Task: estimate the r2SCAN result for MoPt (P4/mmm) (remark: without LO-TO splitting).
Answer: highest Γ-point phonon frequency 188 cm⁻¹

Q: What does r2SCAN+D3(BJ) give for Mo₂SSe₂Te (No. 160) (biaxial ε∥ = +1.2%, (0001) plane) (remark: without LO-TO splitting)?
A: The highest Γ-point phonon frequency is 425 cm⁻¹.

Q: What does r2SCAN give for FeCuN (P4/nmm) (at 8 GPa) (remark: without LO-TO splitting)?
A: The highest Γ-point phonon frequency is 555 cm⁻¹.

Q: What does r2SCAN+D3(BJ) give for SbI₃Br₂Cl₆ (No. 2) (under 1.5 GPa) (remark: without LO-TO splitting)?
A: The highest Γ-point phonon frequency is 367 cm⁻¹.

Task: estimate the PBEsol result for CsAuH₂ (cesium gold hydride) (No. 166) (remark: doubtful: it relaxed to a cell whose proportions differ from the given one's by over 8%; without LO-TO splitting).
Answer: highest Γ-point phonon frequency 2063 cm⁻¹

Task: estimate the PBEsol result for Mg5ZnS2Te4 (P3m1) (remark: without LO-TO splitting).
Answer: highest Γ-point phonon frequency 367 cm⁻¹

Q: What does HSE06 give for V3Zn (Pm-3n) (remark: without LO-TO splitting)?
A: The highest Γ-point phonon frequency is 264 cm⁻¹.

Q: What does PBEsol give for CuIrSnS₄ (copper iridium tin sulfide) (No. 74) (remark: without LO-TO splitting)?
A: The highest Γ-point phonon frequency is 385 cm⁻¹.

Q: What does MACE-MPA-0+D3(BJ) (machine-learned potential) give for RbIrS₂ (rubidium iridium sulfide) (No. 166) (remark: without LO-TO splitting)?
A: The highest Γ-point phonon frequency is 341 cm⁻¹.

Q: What does PBEsol give for intermetallic TiIr₂Ga (No. 225) (remark: without LO-TO splitting)?
A: The highest Γ-point phonon frequency is 232 cm⁻¹.

Q: What does PET-OMat-S+D3(BJ) (machine-learned potential) give for Y3H3I2ClBr3 (Cm) (remark: without LO-TO splitting)?
A: The highest Γ-point phonon frequency is 1139 cm⁻¹.

Task: estimate the PBEsol result for intermetallic KRb₃Sr₄Bi₄ (No. 107) (biaxial ε∥ = +2.4%, (001) plane) (remark: without LO-TO splitting).
Answer: highest Γ-point phonon frequency 140 cm⁻¹

Q: What does PBEsol give for ScPt2Zn (I4/mmm) (remark: without LO-TO splitting)?
A: The highest Γ-point phonon frequency is 272 cm⁻¹.

Task: estimate the MACE-MPA-0 (machine-learned potential) result for SrGaSi (Pmmm) (remark: without LO-TO splitting).
Answer: highest Γ-point phonon frequency 376 cm⁻¹

Task: estimate the r2SCAN+D3(BJ)-ATM result for Ba2CuO2F (R-3m) (+2% biaxial strain in the (0001) plane, other dimensions held) (remark: without LO-TO splitting).
Answer: highest Γ-point phonon frequency 632 cm⁻¹

Task: estimate the PET-OMAD-S (machine-learned potential) result for HfTa2WC4 (Pmm2) (remark: without LO-TO splitting).
Answer: highest Γ-point phonon frequency 694 cm⁻¹

Q: What does r2SCAN give for intermetallic Ag₅Pt (No. 47) (remark: without LO-TO splitting)?
A: The highest Γ-point phonon frequency is 170 cm⁻¹.

Q: What does PET-OMAD-S (machine-learned potential) give for RbGaTe2 (I4/mcm) (remark: without LO-TO splitting)?
A: The highest Γ-point phonon frequency is 216 cm⁻¹.

Q: What does PET-OMat-S (machine-learned potential) give for Ga₂AlPAs₂ (No. 8) (remark: without LO-TO splitting)?
A: The highest Γ-point phonon frequency is 405 cm⁻¹.

Task: estimate the BEEF-vdW result for Be₃ZnS₃Se (No. 160) (remark: without LO-TO splitting).
Answer: highest Γ-point phonon frequency 605 cm⁻¹

Task: estimate the PET-OMAD-S (machine-learned potential) result for AuGaS₂ (gold gallium sulfide) (No. 166) (remark: without LO-TO splitting).
Answer: highest Γ-point phonon frequency 439 cm⁻¹

Q: What does PBEsol give for CdBe₃STe₃ (No. 160) (remark: without LO-TO splitting)?
A: The highest Γ-point phonon frequency is 501 cm⁻¹.

Task: estimate the HISS result for HfAlC₂ (hafnium aluminum carbide) (No. 123) (under uniaxial strain of -1.2% in the [001] direction) (remark: without LO-TO splitting).
Answer: highest Γ-point phonon frequency 708 cm⁻¹

Task: estimate the PBEsol result for TlSiP (No. 160) (remark: without LO-TO splitting).
Answer: highest Γ-point phonon frequency 457 cm⁻¹

Q: What does r2SCAN give for PbCdSnS₃ (lead cadmium tin sulfide) (No. 156) (biaxial ε∥ = +1.5%, (0001) plane) (remark: without LO-TO splitting)?
A: The highest Γ-point phonon frequency is 243 cm⁻¹.

Task: estimate the r2SCAN result for intermetallic Pd₄Ni (No. 139) (remark: without LO-TO splitting).
Answer: highest Γ-point phonon frequency 239 cm⁻¹

Q: What does LDA give for Rb₂NaInF₆ (rubidium sodium indium fluoride) (No. 87) (remark: without LO-TO splitting)?
A: The highest Γ-point phonon frequency is 531 cm⁻¹.

Q: What does PBEsol give for RbMg₄Sb₃ (rubidium magnesium antimonide) (No. 123) (under 4 GPa) (remark: without LO-TO splitting)?
A: The highest Γ-point phonon frequency is 294 cm⁻¹.

Task: estimate the GFN1-xTB (tight binding) result for beta-W (biaxial ε∥ = -1.2%, (110) plane) (remark: without LO-TO splitting).
Answer: highest Γ-point phonon frequency 415 cm⁻¹

Q: What does PET-OMAD-S (machine-learned potential) give for SnSi₉ (tin silicide) (No. 44) (remark: without LO-TO splitting)?
A: The highest Γ-point phonon frequency is 492 cm⁻¹.

Task: estimate the rigid-ion Morse (force field) result for rhombohedral ScCuO₂ (biaxial ε∥ = +0.5%, (112̄0) plane) (remark: without LO-TO splitting).
Answer: highest Γ-point phonon frequency 804 cm⁻¹

Task: estimate the SG4 result for Ag₂HgGeTe₄ (No. 82) (under biaxial strain of +1.5% in the (001) plane, other dimensions fixed) (remark: without LO-TO splitting).
Answer: highest Γ-point phonon frequency 201 cm⁻¹